DFT results

At the DFT code (r²SCAN) level, MoS2 incorporating 30% WS2 and 10^20.7 niobium atoms per cm³, grown at 800 °C with anion share 1 under a hydrogen pressure of 10^−4 bar and subsequently heat-treated at 675 °C (remark: hydrogen from H2 or its compound with the anion, whichever gives it the lower chemical potential; an upper limit) shows a compensating charge density (log10 of the value in cm⁻³) of 12. At the DFT code (r²SCAN) level, aluminum-doped 4H-SiC with a doping concentration of 10^17.8 cm⁻³, grown at 1550 °C, an anion share of 1 and a hydrogen pressure of 10^−1 bar (remark: hydrogen from H2 or its compound with the anion, whichever gives it the lower chemical potential; an upper limit) shows a compensating charge density (log10 of the value in cm⁻³) of 12. At the VASP (PBEsol with hybrid band edges) level, InSe with 40% GaSe, doped with 10^16.7 cm⁻³ Cd, grown at 650 °C with anion share 0.89 shows a compensating charge density (log10 of the value in cm⁻³) of 16.83. At the VASP (PBEsol with hybrid band edges) level, 10^20.7 cm⁻³ Nb-doped MoSe2 from growth at 700 °C and anion share 0.6 (remark: an upper limit) shows a compensating charge density (log10 of the value in cm⁻³) of 12. At the HSE (33% exact exchange) defect energies in mass action level, 10^17.65 cm⁻³ P-doped ZnTe from growth at 450 °C and anion share 0.35 (remark: an upper limit) shows a compensating charge density (log10 of the value in cm⁻³) of 12. At the VASP (PBEsol with hybrid band edges) level, WS2, doped with 10^20.46 cm⁻³ Nb, grown at 1100 °C with anion share 0.92 (remark: an upper limit) shows a compensating charge density (log10 of the value in cm⁻³) of 12. According to our DFT code (r²SCAN), 10^19.3 cm⁻³ Zn-doped GaAs from growth at 480 °C and anion share 0.7 (remark: an upper limit) has a compensating charge density (log10 of the value in cm⁻³) of 12. At the VASP (PBEsol with hybrid band edges) level, 10^18.3 cm⁻³ Nb-doped WSe2 from growth at 480 °C and anion share 0.7 (remark: an upper limit) shows a compensating charge density (log10 of the value in cm⁻³) of 12. According to VASP (PBEsol), ZnO, doped with 10^16 cm⁻³ Li, grown at 800 °C with anion share 1 and 10^0 bar of hydrogen, annealed at 800 °C (remark: hydrogen from H2 or its compound with the anion, whichever gives it the lower chemical potential; an upper limit) has a compensating charge density (log10 of the value in cm⁻³) of 12. According to VASP (PBEsol), 10^19 cm⁻³ Be-doped BAs from growth at 900 °C and anion share 0.2 (remark: an upper limit) has a compensating charge density (log10 of the value in cm⁻³) of 12. According to VASP (PBEsol with hybrid band edges), SnSe doped with potassium (10^18.5 cm⁻³) and lead (10^19.4 cm⁻³) at a growth temperature of 300 °C and an anion share of 1 (remark: an upper limit) has a compensating charge density (log10 of the value in cm⁻³) of 12. According to our DFT code (r²SCAN), silicon-doped BAs with a dopant concentration of 10^16.7 cm⁻³, annealed at 600 °C after growth at 825 °C, an anion share of 0 and a hydrogen partial pressure of 10^0 bar (remark: an upper limit) has a compensating charge density (log10 of the value in cm⁻³) of 12. At the VASP (PBEsol) level, GaAs, doped with 10^15.5 cm⁻³ Be, grown at 600 °C with anion share 0.5 (remark: an upper limit) shows a compensating charge density (log10 of the value in cm⁻³) of 12. At the DFT code (r²SCAN) level, MoS2, doped with 10^19.4 cm⁻³ Nb, grown at 1100 °C with anion share 0.9 (remark: an upper limit) shows a compensating charge density (log10 of the value in cm⁻³) of 12. According to our DFT code (r²SCAN), AlN, doped with 10^16 cm⁻³ Mg, grown at 1100 °C with anion share 0.8 and 10^−1 bar of hydrogen, annealed at 800 °C (remark: hydrogen from H2 or its compound with the anion, whichever gives it the lower chemical potential; an upper limit) has a compensating charge density (log10 of the value in cm⁻³) of 12. According to our DFT code (r²SCAN), SnSe doped with silver (10^18.52 cm⁻³) and lead (10^18.4 cm⁻³) at a growth temperature of 300 °C and an anion share of 1 (remark: an upper limit) has a compensating charge density (log10 of the value in cm⁻³) of 12.